Calculated properties

[PBEsol] a-HfO2 terminated by OH at an areal density of 6.7 nm⁻², band of the O-H stretch of OH bonded to Hf (one mode per cell) at the reacting site before the step O-H* + MoO2Cl2 → O-MoO2Cl* + HCl, 1.2 nm² surface cell (remark: such values missed their lab check in r2SCAN+rVV10; one small patch, and a learned potential made the glass): wave number (harmonic) = 3747 cm-1
[optB88-vdW on rev-vdW-DF2 geometries] bare TiN(100), ordered monolayer of the thiol C6HF5S (R-SH → RS* + ½ H2, R = pentafluorophenyl), 3.74 molecules per nm², 2 per cell (remark: not checked against measurements; noisy by about 0.05 eV): φ (uncoated substrate) = 3.20 eV
[DD-RSH-CAM] wurtzite CdSe (P6_3mc, No. 186), Fe interstitial (Fe_i) (remark: this charge state isn't settled): nearest-neighbor Fe-Se distance (charge state +2) = 2.71 Å
[r2SCAN+rVV10] Ge(110) covered by 1 ML H (one per top Ge atom), etch step (*Ge)GeH3 + H(g) → *Ge• + GeH4(g) (H• breaking the last Ge-Ge back bond; once the site has reacted with 2 H2), 1.36 nm² supercell (remark: this method missed its lab check on barriers; no saddle was found; semilocal DFT tends to lower or remove radicals' barriers): activation energy from the initial state = 0.00 eV, largest cumulative energy rise from any state to a later one on the reaction and desorption pathway = 0.25 eV
[r²SCAN] amorphous InGaZnO_x (In/Ga/Zn molar ratio 5/1/6), O atom (bonded to 3 In and 1 Zn at 2.01 to 2.23 Å), quenched structure 7, no defects (remark: such values missed their lab check; a learned potential made the glass): ¹⁷O QCC (C_Q) = -2.24 MHz, asymmetry parameter of the nuclear quadrupole interaction = 0.22
[PBEsol] t-phase HfO2 (space group P42/nmc) with 3.12 cation% Ca and 6.25 cation% Ta, fully relaxed, single Hf29Ta2CaO64 SQS (remark: the same calculation in r2SCAN+rVV10 missed its lab check; the tetragonal cell is distorted, and is tetragonal only on average): energy above the polar orthorhombic phase (Pca2_1) = 50.9 meV per formula unit
[RPBE//rev-vdW-DF2] reaction Pt(CH3)3(Cp)* → Pt(CH3)2(Cp)* + CH3* on Si-terminated PtSi(011) (axes b < a < c) precovered with 5.7 I per nm², supercell area of 1.58 nm² (remark: the surface itself rearranges; it binds differently on the clean surface): TS energy shift, covered minus clean surface, gas-referenced = 1.82 eV
[r2SCAN+rVV10] clean Au(100) surface after uptake of 23.8 F atoms/nm², reaction F(g) → F(surface), 1.34 nm² supercell (remark: this method missed its lab check; a rebuilt layer, which a real surface needn't reach): average reaction energy from zero to this coverage = -2.63 eV